Simulation summary

DFT-PBEsol run on hexagonal Ca2Zn3Al(10-10) surface in P63/mmc, 9.6 Å film finished: density of states within about 0.2 eV of the Fermi level = 0.423 states/eV per atom
DFT-PBEsol run on Sc2Co3Ga in R-3m, Ti substituting for Sc, 1 in 8 finished: lattice constant a = 4.953 Å, lattice constant c = 11.41 Å, mean distance from the doped site to its 16 nearest neighbours = 2.843 Å, change in volume per atom = -1.071 %
DFT-r2SCAN run on Nb2O5 in P-1, Co substituting for Nb, 1 in 8 finished: substitution energy = 9.08 eV
SOGGA run on hexagonal TaNb2CN2 in P-6m2 finished: density of states within about 0.4 eV of the Fermi level = 0.344 states/eV per atom
HISS run on tetragonal Ta3Nb4Rh(110) surface in P4/mmm, 9.2 Å film finished: density of states within about 0.2 eV of the Fermi level = 0.834 states/eV per atom
DFT-HSE06 run on orthorhombic Fe2PdAl2B2(100) surface in Cmmm, 7.2 Å film finished: work function = 4.32 eV
PET-OMAD-S (machine-learned potential) run on tetragonal Y4ScAg5 in P4/mmm (remark: without LO-TO splitting) finished: top optical phonon = 187 cm-1
DFT-PBEsol run on Mg2Pd2In3 in C2/m, (100) surface, 9.1 Å film finished: work function = 3.99 eV